Calculated properties

Formula	Case	Method	Si–H bond distance in the adsorbate [Å]	Si–Cl bond distance in the adsorbate [Å]
SiH₃Cl/iPr-dad-covered CoSi₂(111) (Si-terminated, 0.7 iPr-dad/nm²)	1.49 nm² cell, iPr-dad: 1,4-diisopropyl-1,4-diazabutadiene	rev-vdW-DF2	1.49	2.08